TiNiZnIn [F-43m] was studied in r²SCAN, where its reflectance at 450 nm equals 49 %, its reflectance at 550 nm equals 45 %, its reflectance at 633 nm equals 42 % and its reflectance at 650 nm equals 43 %. RbNa6Hg4 [P-6m2] was studied in r²SCAN, where its Drude plasma frequency equals 2.40 eV, its RMS Fermi velocity equals 3.96 ×10⁵ m/s, its ρ_0 × λ equals 37.1 ×10⁻¹⁶ Ω m², its ω_p,min equals 2.14 eV, its highest plasma frequency ω_p in any direction equals 2.85 eV and its resistivity × MFP along the best axis equals 30.4 ×10⁻¹⁶ Ω m². Au2Ge [C2/m] was studied in r²SCAN, where its electronic density of states N(E_F) with SO coupling equals 0.36 per eV per atom. Within r2SCAN+rVV10, Na3Sr2EuBiAs2 [Amm2] is found to have a saturation magnetic polarisation J_s of 0.32 T. Ni2Au [Fd-3m] was studied in r²SCAN, where its bare conduction-electron plasma energy E_p equals 5.62 eV, its Q_LSP (−ε′/ε″) at 633 nm equals 0.47, its solar absorptance α_s (opaque) equals 33 %, its visible transmittance T_vis at a film thickness of 10 nm equals 27 % and its mean interband ε″ (800–2500 nm) equals 38. Rh5In3 [Cmmm] was studied in r²SCAN, where its bare conduction-electron plasma energy E_p equals 3.48 eV, its minimum unscreened plasma energy over polarizations equals 3.34 eV, its Q_LSP (−ε′/ε″) at 633 nm equals 0.31, its solar absorptance α_s (opaque) equals 38 %, its visible transmittance T_vis at a film thickness of 10 nm equals 25 % and its spectral width of the indefinite-permittivity range equals 0.00 eV. Within r²SCAN, CaRu2Ge2 [Fddd] is found to have a real part of the dielectric function at 633 nm of 6.5 and an imaginary dielectric function ε_2(633 nm) of 13. K2NaPuBr6 [P21/c] was studied in r2SCAN+U, where its saturation magnetic polarisation J_s equals 0.17 T. EuNi2 [Fd-3m] was studied in r²SCAN, where its reflectance at 450 nm equals 54 %, its reflectance at 550 nm equals 54 %, its reflectance at 633 nm equals 57 % and its reflectance at 650 nm equals 57 %. C11H11ClFeSi [Cc] was studied in r2SCAN+rVV10, where its formation enthalpy equals -0.05 eV/atom. Within r2SCAN shifted to the HSE06 gap, NaTb(SO4)2·H2O [P3121] is found to have an ordinary index n_o at 589 nm (E ⊥ c) of 1.61 and a refractive index for 589 nm light polarised parallel to the c-axis of 1.65. Within r²SCAN, La2ScSn2 [P4/mbm] is found to have a worst-axis ρ_0λ of 58.7 ×10⁻¹⁶ Ω m² and a transport spin polarization of 14 %. KTmMnTe3 [Cmcm] was studied in r2SCAN+rVV10 (remark: 4f levels left out), where its theoretical VBM–CBM gap equals 1.70 eV. La2Pd4Al3Sn [P-4m2] was studied in r²SCAN, where its Drude plasma frequency equals 4.14 eV, its RMS Fermi velocity equals 4.68 ×10⁵ m/s, its ρ_0 × λ equals 14.5 ×10⁻¹⁶ Ω m², its ω_p,min equals 2.90 eV, its highest plasma frequency ω_p in any direction equals 4.64 eV and its resistivity × MFP along the best axis equals 11.3 ×10⁻¹⁶ Ω m². Within r2SCAN+rVV10, K2RaSnPo4 [I-42m] is found to have a theoretical SOC-corrected minimum direct gap of 0.64 eV. Within r²SCAN, Zr2NH2 [P-3m1] is found to have an electron occupation of the 4d subshell per zirconium atom of 2.8, an occupied Zr 4d band centre relative to E_F of -3.94 eV, an electron occupation of the 2p subshell per nitrogen atom of 4.1, an occupied N 2p band centre relative to E_F of -5.44 eV, an electron occupation of the 1s subshell per hydrogen atom of 1.1 and an occupied H 1s band centre relative to E_F of -6.76 eV.